First-principles data

crystal & symmetry & theory & remark & energy of mixing ΔE$_{mix}$ (reference states: GaP and AlP, both in space group F-43m) [meV/atom] \\
\hline
aluminum gallium phosphide (AlGa$_3$P$_4$) & P-43m, cubic & r²SCAN & doubtful: it includes the strain energy of another functional's geometry & 1.882 \\